Simulation summary

According to HSE12s, the neutral point defect Y_i in Y8C4Bi (space group C2/m) (26-atom supercell) has a density of states within about 0.4 eV of the Fermi level of 0.623 states/eV per atom. At the HISS level, the point defect Pt_Ni in Ir2CoNi (space group I4/mmm) (1 out of 8) (remark: doubtful: the cells may be in different spin or electronic states, so their differences needn't come from the stated change) shows a density of states within about 0.4 eV of the Fermi level of 0.461 states/eV per atom, a spin polarisation near the Fermi level of -18.11 % and a net spin moment of the cell of 39.09 μB. At the MS-PBEl level, ordered ScTiSi0.5Ge0.5 (space group Imma) (remark: doubtful: it includes the strain energy of another functional's geometry) shows a formation energy of -0.7 eV/atom. According to r2SCAN, the point defect Pt_Ti in H-phase Ti2AlC (with 25% platinum) has a density of states within about 0.4 eV of the Fermi level of 0.479 states/eV per atom. At the PBEsol level, a neutral Co vacancy in MnRuCoSi (space group F-43m) (32-atom cell, from the pure elements) shows a formation energy of 1.5 eV. At the PET-OMat-S (machine-learned potential) level, Co6Pd (space group R-3m) shows a bulk modulus of 174 GPa. At the HSE06 level, Y3Ni7Ge4 (space group C2/m) shows a density of states within about 0.4 eV of the Fermi level of 0.457 states/eV per atom. At the r2SCAN+SOC level, Ir2Si (space group Fm-3m) (remark: doubtful: it includes the strain energy of another functional's geometry) shows a formation energy of -0.5 eV/atom. At the r2SCAN level, a neutral Ne interstitial in CdIn2GeO6 (space group R3) (40-atom cell) shows a largest shift of a host atom of 0.240 Å. According to HSE12, a sheet of Sr2SeBr2 (space group R-3m) (2 layers) has a calculated band gap of 4.8 eV. At the PET-MAD-S 1.6 (machine-learned potential) level, the point defect Cd_Na (site 1 of 2) in Na2AcYSe4 (space group P2/m) (1 out of 8) shows a substitution energy of 2.0 eV. According to r2SCAN, the neutral point defect V_Al (site 3 of 3) in Y2TiPt3Al4 (space group P-4m2) (30-atom supercell) has a density of states within about 0.4 eV of the Fermi level of 0.662 states/eV per atom.